BeZnS2 (P-4m2)
functional: DFT (PBEsol)
long-wavelength index of refraction (isotropic average): 2.395
n_e − n_o: 0.024

ordered In0.5Sc0.5N (R3m)
functional: DFT (PBEsol)
long-wavelength index of refraction (isotropic average): 2.661

chalcopyrite LiGaSe2
functional: DFT (PBEsol)
long-wavelength index of refraction (isotropic average): 2.447
n_e − n_o: 0.097

BPS4 (I-4)
functional: DFT (PBEsol)
long-wavelength index of refraction (isotropic average): 2.572
n_e − n_o: -0.018